cubic Co6TaTi [Fm-3m, no. 225] was studied in vdW-DF2, where its average DOS within approximately ±0.2 eV of the Fermi level equals 1.185 states/eV per atom, its modulus of rigidity (Hill average) equals 106.8 GPa, its Young's modulus (Voigt–Reuss–Hill average) equals 271.5 GPa, its elastic stiffness coefficient c11 equals 294.8 GPa, its elastic stiffness coefficient c12 equals 149.0 GPa and its elastic stiffness coefficient c44 equals 137.9 GPa.
Within LDA, hexagonal P2Ta [P6/mmm, no. 191] is found to have an average DOS within approximately ±0.2 eV of the Fermi level of 0.623 states/eV per atom and an avg. Fermi velocity v_F of 7.058 10⁵ m/s.
Within LDA, TiOsFeAl [F-43m] is found to have an average DOS within approximately ±0.2 eV of the Fermi level of 0.922 states/eV per atom, an avg. Fermi velocity v_F of 2.733 10⁵ m/s, a spin polarisation in the vicinity of the Fermi level of -27.27 %, a largest atomic spin magnetic moment of 0.569 Bohr magnetons, a magnetocrystalline anisotropy energy (MAE, easy axis positive) of 0.000 meV/atom and a MAE density (easy axis if positive) of 0.000 MJ/m³.
Within PBEsol, tetragonal CoGa5Pd4 [P4/mmm, no. 123] (on the lattice of CoPd4Al5) is found to have an average DOS within approximately ±0.2 eV of the Fermi level of 0.424 states/eV per atom, a spin polarisation in the vicinity of the Fermi level of -4.87 % and a largest atomic spin magnetic moment of 0.681 Bohr magnetons.
Within MS1, SnSe [P-6m2] is found to have an average DOS within approximately ±0.2 eV of the Fermi level of 0.291 states/eV per atom and an avg. Fermi velocity v_F of 6.474 10⁵ m/s.
trigonal Pt3SnZn2 [P-3m1, no. 164] (on the lattice of Co3Zn2Sn) was studied in PBEsol, where its average DOS within approximately ±0.2 eV of the Fermi level equals 0.330 states/eV per atom.
Within HSE12s, tetragonal GaNi6Ti [P4/mmm, no. 123] (+1.8% shear strain between [100] and [001]) is found to have an average DOS within approximately ±0.2 eV of the Fermi level of 0.447 states/eV per atom, a strain energy E_s of 1.412 meV/atom and a tangential stress of 2.267 GPa.
Within PBEsol, cubic CCo3Pu [Pm-3m, no. 221] is found to have an average DOS within approximately ±0.2 eV of the Fermi level of 2.566 states/eV per atom, a spin polarisation in the vicinity of the Fermi level of 85.92 %, a modulus of rigidity (Hill average) of 17.17 GPa, a Young's modulus (Voigt–Reuss–Hill average) of 50.21 GPa, an elastic stiffness coefficient c11 of 290.8 GPa and an elastic stiffness coefficient c12 of 185.1 GPa.
tetragonal In5MnYb [P4/mmm, no. 123] was studied in PBEsol (remark: doubtful: two programs disagree under PBEsol), where its average DOS within approximately ±0.2 eV of the Fermi level equals 0.481 states/eV per atom.
tetragonal Au7W [I4/mmm, no. 139] was studied in v2-sregTM, where its average DOS within approximately ±0.2 eV of the Fermi level equals 0.652 states/eV per atom.
Within HSE06, hexagonal Al3Cu2Eu [P6/mmm, no. 191] (remark: doubtful) is found to have an average DOS within approximately ±0.2 eV of the Fermi level of 0.278 states/eV per atom.
Within LAK, tetragonal La2Pt3RhSn4 [P-4m2, no. 115] is found to have an average DOS within approximately ±0.2 eV of the Fermi level of 0.548 states/eV per atom.
1T-Se2Ti was studied in vdW-DF3-opt1, where its average DOS within approximately ±0.2 eV of the Fermi level equals 0.311 states/eV per atom and its avg. Fermi velocity v_F equals 3.459 10⁵ m/s.
In2B2As3Sb [Fmm2] was studied in WC, where its average DOS within approximately ±0.2 eV of the Fermi level equals 0.086 states/eV per atom.
tetragonal Ge2NpRh2 [I4/mmm, no. 139] was studied in AM05, where its average DOS within approximately ±0.2 eV of the Fermi level equals 2.110 states/eV per atom, its spin polarisation in the vicinity of the Fermi level equals 78.24 % and its largest atomic spin magnetic moment equals 3.718 Bohr magnetons.
monoclinic CuNi2Se4 [C2/m, no. 12] (on the lattice of CuFe2Se4) was studied in HSE06, where its average DOS within approximately ±0.2 eV of the Fermi level equals 0.505 states/eV per atom.
cubic AuBa2ScSe6 [Fm-3m, no. 225] was studied in TPSS, where its average DOS within approximately ±0.2 eV of the Fermi level equals 0.634 states/eV per atom.
tetragonal CoNi5Ti [I4mm, no. 107] was studied in r²SCAN, where its average DOS within approximately ±0.2 eV of the Fermi level equals 1.108 states/eV per atom, its spin polarisation in the vicinity of the Fermi level equals -54.55 % and its largest atomic spin magnetic moment equals 2.017 Bohr magnetons.
Within HSE06, tetragonal Ge2Zr [P4/nmm, no. 129] is found to have an average DOS within approximately ±0.2 eV of the Fermi level of 0.601 states/eV per atom.
orthorhombic Ag3F2S [Immm, no. 71] was studied in LDA, where its average DOS within approximately ±0.2 eV of the Fermi level equals 0.305 states/eV per atom.
tetragonal Cr2GeNi [P4/mmm, no. 123] was studied in PBEsol, where its average DOS within approximately ±0.2 eV of the Fermi level equals 0.857 states/eV per atom and its avg. Fermi velocity v_F equals 3.047 10⁵ m/s.
Within WC, tetragonal Nb4Ta5 [I4/mmm, no. 139] (+3% uniaxial strain along [001]) is found to have an average DOS within approximately ±0.2 eV of the Fermi level of 1.435 states/eV per atom.
Within LDA, tetragonal Mo7Nb [P4/mmm, no. 123] (at 5 GPa) is found to have an average DOS within approximately ±0.2 eV of the Fermi level of 0.549 states/eV per atom.
HfTi2Cr2N5 [R3m] (+2.4% biaxial strain in the (0001) plane, other dimensions held) was studied in LDA, where its average DOS within approximately ±0.2 eV of the Fermi level equals 0.406 states/eV per atom, its spin polarisation in the vicinity of the Fermi level equals 9.01 % and its largest atomic spin magnetic moment equals 2.556 Bohr magnetons.